Relaxed structures from a DFT study of the aqueous half-reaction [WF5(OH)] + e⁻ ⇌ [WF5(OH)]⁻

They can include metastable forms and fragments. Learned potentials proposed many of the starting structures.

A dissolved species (5 F, 1 H, 1 O and 1 W atoms, charge -1, doublet), relaxed in B3LYP-D4 in a continuum of water:
8
pbc="F F F"
W 0.018 0.274 -0.042
F -0.008 0.682 -1.938
F -1.849 0.548 0.051
F 1.908 0.242 -0.073
F 0.186 2.204 0.359
F 0.05 -0.128 1.855
O -0.141 -1.593 -0.474
H -0.164 -2.23 0.262

A dissolved species with 12 outer waters (5 F, 25 H, 13 O and 1 W atoms, charge -1, doublet), relaxed in B3LYP-D4 in a continuum of water:
44
pbc="F F F"
W 0.243 1.482 1.304
F 0.608 1.911 -0.559
F -1.601 1.762 0.971
F 2.085 1.48 1.694
F 0.279 3.43 1.728
F -0.162 1.135 3.172
O 0.227 -0.372 0.863
H 0.025 -1.093 1.544
O -0.361 -2.315 2.533
H -1.072 -1.88 3.073
H -0.813 -2.998 2.015
O -3.321 -2.336 -0.071
H -3.131 -3.143 0.432
H -2.479 -2.132 -0.552
O 2.649 -0.622 -3.01
H 1.754 -0.21 -3.048
H 2.534 -1.495 -3.45
O -0.999 -1.602 -1.321
H -0.408 -2.38 -1.451
H -0.586 -1.126 -0.565
O 0.971 -3.556 -1.546
H 0.937 -4.388 -1.051
H 1.576 -2.953 -1.035
O 0.077 0.456 -2.905
H -0.372 -0.306 -2.475
H 0.227 1.072 -2.163
O -3.674 -0.213 1.642
H -3.551 -0.977 1.024
H -3.115 0.493 1.277
O 1.606 7.644 1.551
H 0.822 7.869 2.073
H 1.332 6.866 1.011
O 0.953 5.437 0.007
H 0.19 5.587 -0.572
H 0.681 4.699 0.593
O 2.471 -1.596 -0.42
H 2.594 -1.166 -1.302
H 1.749 -1.092 0.009
O -2.165 -0.781 3.867
H -2.768 -0.588 3.105
H -1.537 -0.036 3.857
O 2.225 -3.226 -3.982
H 1.724 -3.469 -3.167
H 1.576 -3.272 -4.7
